cesium manganese bromide (CsMnBr3) in P6_3/mmc
functional: RPBE
remark: in its own antiferromagnetic order
magnetic moment per atom: 0.0 Bohr magnetons per atom

B2 HfCo in Pm-3m
functional: PBE+D3
remark: in its own antiferromagnetic order
magnetic moment per atom: 0.0 Bohr magnetons per atom

zircon-type yttrium chromate(V)
functional: rev-vdW-DF2
magnetic moment per atom: 0.2 Bohr magnetons per atom

gadolinium arsenide (GdAs) in Fm-3m
functional: r²SCAN+D3
remark: in its own antiferromagnetic order
magnetic moment per atom: 0.0 Bohr magnetons per atom

NaVSi2O6 in C2/c
functional: BLYP
remark: in its own antiferromagnetic order
magnetic moment per atom: 0.0 Bohr magnetons per atom

rocksalt vanadium nitride in Fm-3m
functional: HSEsol
remark: in its own antiferromagnetic order
magnetic moment per atom: 0.0 Bohr magnetons per atom

layered LiVO2 in R-3m
functional: LDA
magnetic moment per atom: 0.0 Bohr magnetons per atom

KEuGeS4 in P21
functional: AM05
magnetic moment per atom: 0.9 Bohr magnetons per atom

iseite (Mn2Mo3O8)
functional: HSE06+D3
remark: D3 may have made this false
magnetic moment per atom: 0.0 Bohr magnetons per atom

Ba2Cu3O4Cl2 in I4/mmm
functional: r2SCAN
magnetic moment per atom: 0.1 Bohr magnetons per atom

L12 trinickel aluminide
functional: revPBE
magnetic moment per atom: 0.2 Bohr magnetons per atom
experimental value: saturation moment per atom 0.0575 μB (L12)

thiospinel CuRh2S4
functional: vdW-DF-cx
magnetic moment per atom: 0.0 Bohr magnetons per atom

dhcp lanthanum in P6_3/mmc
functional: r2SCAN
magnetic moment per atom: 0.0 Bohr magnetons per atom

corundum-type vanadium sesquioxide in R-3c
functional: rev-vdW-DF2
remark: in its own antiferromagnetic order
magnetic moment per atom: 0.0 Bohr magnetons per atom

CsCl-type ruthenium aluminide
functional: OFR2
magnetic moment per atom: 0.0 Bohr magnetons per atom

NaCrSi2O6 in C2/c
functional: vdW-DF-cx
remark: in its own antiferromagnetic order
magnetic moment per atom: 0.0 Bohr magnetons per atom

hcp gadolinium
functional: optB88-vdW
remark: in its own antiferromagnetic order
magnetic moment per atom: 0.0 Bohr magnetons per atom
experimental value: saturation moment per atom 7.63 μB (0 K)

rubidium cobalt fluoride (RbCoF3) in Pm-3m
functional: MS2
remark: in its own antiferromagnetic order
magnetic moment per atom: 0.0 Bohr magnetons per atom

neodymium orthoferrite (NdFeO3) in Pnma
functional: vdW-DF-cx
remark: in its own antiferromagnetic order; 4f moments left out
magnetic moment per atom: 0.0 Bohr magnetons per atom

ferberite (FeWO4) in P2/c
functional: PBE0
remark: in its own antiferromagnetic order
magnetic moment per atom: 0.0 Bohr magnetons per atom

Gd3Ga5O12 garnet
functional: optB86b-vdW
remark: in its own antiferromagnetic order
magnetic moment per atom: 0.0 Bohr magnetons per atom

B2 ScIr in Pm-3m
functional: RPBE
magnetic moment per atom: 0.0 Bohr magnetons per atom

CeCo3B2 in P6/mmm
functional: revPBE+D3
magnetic moment per atom: 0.0 Bohr magnetons per atom

Y-124 (Ba2YCu4O8) in Cmmm
functional: r²SCAN+rVV10
remark: in its own antiferromagnetic order
magnetic moment per atom: 0.0 Bohr magnetons per atom